DFT results

crystal & space group & system & theory & remark & result \\
\hline
Ba2SrS3 (barium strontium sulfide) & No. 164 & - & r²SCAN and r²SCAN+rVV10 & - & highest polar longitudinal optical phonon frequency 269 1/cm \\
AgCuIn2Sn2S8 & Imm2 & - & DFT-r2SCAN & signs depend on the cell's orientation & r33 -1.48 pm/V; r23 1.30 pm/V; r13 -0.92 pm/V; r51 -0.88 pm/V; r42 0.64 pm/V \\
Ca3Ta2O8 (calcium tantalum oxide) & No. 15 & - & DFT-r2SCAN & - & atomic volume 14.0 Å³/atom \\
Ni5Al3 & Cmmm & - & DFT-r2SCAN & - & Drude plasma frequency 4.1 eV; Fermi velocity vF (rms) 0.40 ×10⁶ m/s; Fermi-level density of states g(EF) summed over spin 0.47 per eV per atom; dimensionless electron–phonon coupling (EPC) strength λ 0.19; transport electron-phonon coupling constant 0.20; energy below which phonons contribute 50% of the transport coupling constant λtr 22 meV \\
MoCoB (molybdenum cobalt boride) & No. 62 & - & r²SCAN+SOC & The undoped crystal's own electrons and holes change the coefficient by 10 μV/K or more up to 10²¹ per cm³ at 300 K, up to 10²¹ at 600 K and up to 10²¹ at 900 K, and the second set's often at heavier doping and lower temperature too. Those values hang on the overlap, and on giving electrons and holes the same relaxation time. r2SCAN can close a real gap. HSE06 gives these bands no gap & Seebeck tensor component Saa at room temperature without doping 2 uV/K; Seebeck tensor component Saa at 600 K without doping 1 uV/K; Seebeck tensor component Saa at 900 K without doping -3 uV/K; intrinsic Sbb(300 K) -3 uV/K; intrinsic Sbb(600 K) -4 uV/K; intrinsic Sbb(900 K) -5 uV/K \\
HgBeS2 (mercury beryllium sulfide) & No. 33 & - & DFT-r2SCAN & - & spontaneous polarization Ps 66.3 μC/cm²; switching energy barrier ΔE (upper limit) 168 meV atom⁻¹; upper bound to the double-well depth of the polar distortion 168 meV atom⁻¹; upper bound on the ideal switching field 30.3 MV/cm; excess energy of the non-polar reference phase over the polar crystal 168 meV atom⁻¹ \\
Bi2Te3 (bismuth telluride) & No. 160 & T = 600 K & r²SCAN+rVV10 & - & κ-weighted median phonon group velocity for transport along the most conductive direction 1.1 km/s; median τ of heat-carrying phonons along the κ_max direction 15 ps \\
Pb3GeO5 & No. 4 & - & DFT-r2SCAN & - & static dielectric constant ε0 19.1 \\